Tl4Ta2S11 (001) surface in P-1, No. 2, terminated by Tl over S / r2SCAN+rVV10 / E_surf 0.27 J/m²
Sc2Co3Ir (10-11) surface in R-3m, No. 166, terminated by half a layer of Co over Sc / r2SCAN meta-GGA / E_surf 2.12 J/m²
Sr2RhF7 in P21/c, (10-2) surface, ending in F over 2 F, F and F / r2SCAN meta-GGA / E_surf 0.39 J/m²
coloradoite (mercury telluride), (100) facet, terminated by half a layer of Hg over Te / r2SCAN+rVV10 / E_surf 0.24 J/m²
CuZn(OH)3Cl (010) surface in P21/m, No. 11, terminated by half a layer of H over half a layer of O, half a layer of Cu, half a layer of O, half a layer of H and ZnOHCl / r2SCAN+rVV10 / E_surf 0.62 J/m²
Ni4FeS4 in I-42m, (101) surface, ending in half a plane of Ni over S, Ni, S and NiFe / r2SCAN meta-GGA / E_surf 0.64 J/m²
GdFeO3-type lanthanum titanium trioxide (100) surface, terminated by 2 O over La / r2SCAN meta-GGA / E_surf 1.22 J/m²
AgBSe2 (01-1) surface in P-1, No. 2, terminated by Se over B and Ag / r2SCAN+rVV10 / E_surf 0.27 J/m²
sodium bifluoride (101) surface in Pnnm, No. 58, terminated by F over NaH / r2SCAN meta-GGA / E_surf 0.24 J/m²
Nb2Co7 (111) surface in Fmmm, No. 69, terminated by half a layer of Co over Nb / r2SCAN meta-GGA / E_surf 2.62 J/m²
HfNbC2 (10-11) surface in R-3m, No. 166, terminated by half a layer of Hf over C / r2SCAN meta-GGA / E_surf 3.06 J/m²
Co2V2O5(SeO3)2 (10-2) surface in P21/m, No. 11, terminated by 2 O (out of V2O2) over O, 2 V (out of V2O2), 4 O, Co2O, Se, O, O2Se, O2Se, O, Se, Co2O, 4 O and V2O2 / r2SCAN+U / E_surf 0.44 J/m²
CrNbN (110) surface in P4/nmm, No. 129, terminated by CrNbN over CrNbN / r2SCAN meta-GGA / E_surf 1.93 J/m²
BaMn2Ge2 in I4/mmm, (101) surface, ending in Ge over Mn / r2SCAN meta-GGA / E_surf 1.13 J/m²
lanthanum oxysulfate (20-1) surface in C2/c, No. 15, terminated by 2 O over O / r2SCAN meta-GGA / E_surf 0.69 J/m²
KPO2NH in R-3, (0001) surface, ending in H (out of KH) over O, N, P, K (out of KH) and O / r2SCAN meta-GGA / E_surf 0.31 J/m²
NiPtF6 (01-12) surface in R-3, No. 148, terminated by half a layer of F over 2 F and NiPt / r2SCAN+U / E_surf 0.51 J/m²
Sr2NF in Fd-3m, (100) surface, ending in Sr over NF / r2SCAN meta-GGA / E_surf 0.54 J/m²
ZrCo4Zn (100) surface in F-43m, No. 216, terminated by half a layer of Zn over 2 Co / r2SCAN meta-GGA / E_surf 2.22 J/m²
Mg2Ga (10-10) surface in P-62c, No. 190, terminated by Mg over Mg and 2 Ga / r2SCAN meta-GGA / E_surf 0.77 J/m²
molybdenum tetraphosphide (001) surface in C2/c, No. 15, terminated by 2 P over Mo / r2SCAN meta-GGA / E_surf 1.07 J/m²
Ge8Se7S (001) surface in P-1, No. 2, terminated by 4 Ge over 4 Se / r2SCAN+rVV10 / E_surf 0.25 J/m²
C6H6CdN8O4 in C2/c, (001) surface, ending in O (out of CO2N2) over CON2 (out of CO2N2), H, CNH, NH, CdC2, NH, CNH, H and CO2N2 / r2SCAN+rVV10 / E_surf 0.35 J/m²
Y5Ge6 in Cmmm, (001) surface, ending in half a plane of Y2Ge4 over Y3Ge2 / r2SCAN meta-GGA / E_surf 1.52 J/m²
MgNi2Sb in Fm-3m, (100) surface, ending in half a plane of MgSb over 2 Ni / r2SCAN meta-GGA / E_surf 1.26 J/m²
HgCd4Se5 in R3m, (11-20) surface, ending in HgCd4Se5 over HgCd4Se5 / r2SCAN+rVV10 / E_surf 0.44 J/m²
Sr3MgPtO6 (11-20) surface in R-3c, No. 167, terminated by 2 Sr over 2 O / r2SCAN meta-GGA / E_surf 1.08 J/m²
BaSi(PO4)2 (11-2) surface in C2/m, No. 12, terminated by O over O and 2 O / r2SCAN meta-GGA / E_surf 0.69 J/m²
La2Cu2O5 (001) surface in C2/c, No. 15, terminated by Cu over CuO2 / r2SCAN meta-GGA / E_surf 0.98 J/m²
fcc indium (100) surface, terminated by In over In / r2SCAN meta-GGA / E_surf 0.38 J/m² [measured: In (I4/mmm): mean surface energy 0.63 J/m² (generally measured just below melting point)]
ScSiSe3 (0001) surface in R-3, No. 148, terminated by 3 Se over Si / r2SCAN+rVV10 / E_surf 0.14 J/m²
TeSeO4 (150) surface in Cc, No. 9, terminated by Se over O / r2SCAN meta-GGA / E_surf 0.48 J/m²